First-principles data

Fe₃Si (0001) surface [P6₃/mmc], 4.1 Å film
functional: PBEsol+DMFT
largest screened d-shell local moment in the paramagnetic phase: 1.441 Bohr magnetons
largest instantaneous d-electron local moment: 2.191 Bohr magnetons
ratio of the quasiparticle effective mass to the band mass: 3.325

MgHf₅Ir₆ [Immm]
functional: r2SCAN
average volume per atom: 17 Å³ per atom

β-LiAlH₄ (001) surface, 13.0 Å film
functional: r2SCAN
calculated smallest direct gap: 4.878 eV

Y₂SnN [P6₃/mmc]
functional: HSE06
remark: doubtful: it includes the strain energy of another functional's geometry
enthalpy of formation: -1.3 eV per atom